crystal  space group  functional  CBM spin splitting (r2SCAN) [meV]  linear spin-splitting coefficient at the conduction band minimum (r2SCAN) [eV Å]  Rashba-like share of the spin pattern at the bottom of the conduction band (r2SCAN meta-GGA) [%]  fraction of the CBM spin texture along a single axis (r2SCAN) [%]  overall uniaxial spin fraction at the conduction band minimum in r²SCAN [%]  r2SCAN VBM valley splitting [meV]
Mg13ZnGe14Sb27P  P1  r²SCAN with spin-orbit coupling  0.000  0.22  42  59  59  0.000